DFT results

Compound, Symmetry, System, Functional, Remark, Result
SnPbGe7Si, No. 8, -, DFT-HSE06, -, volume 25.2 A^3/atom
ZrPt3Si2, No. 191, -, HISS, without LO-TO splitting, top zone-centre optical mode 435 cm-1
RhNi, No. 123, -, DFT-HSE06, -, calculated band gap 0.00 eV
HfZrMoRh, No. 99, 9 GPa, mBEEF, -, calculated band gap 0.00 eV
Cs2PtF4Cl2, No. 139, uniaxially strained by +1% along [001], WC, -, energy relative to the unstrained structure 0.136 meV per atom; longitudinal stress in uniaxial tension (+) or compression (−) 0.195 GPa
Zr3TiP2Te4, No. 6, -, rVV10, without LO-TO splitting, top zone-centre optical mode 351 cm-1
Ru2MnGa, No. 225, lattice parameters set to Co2MnGa values, DFT-r2SCAN, -, DOS within ~0.2 eV of EF 0.258 states/eV per atom; average Fermi velocity 4.277 10⁵ m/s; spin polarization near EF 65.19 %; largest single-site spin moment (m_max) 2.514 μB
TaO, R-3m, -, rev-vdW-DF2, -, DOS within ~0.2 eV of EF 0.420 states/eV per atom; average Fermi velocity 7.901 10⁵ m/s
VTiCN, No. 166, -, vdW-DF-cx, -, calculated band gap 0.00 eV
Hf2ZrTa3Mn6, No. 65, -, optB88-vdW, doubtful: it includes the strain energy of another functional's geometry, formation enthalpy -0.25 eV atom⁻¹
TaCo4Al5, No. 123, -, HISS+SOC, -, DOS within ~0.2 eV of EF 0.230 states/eV per atom
ZrW3O8, P1, -, DFT-PBEsol, -, volume 10.4 A^3/atom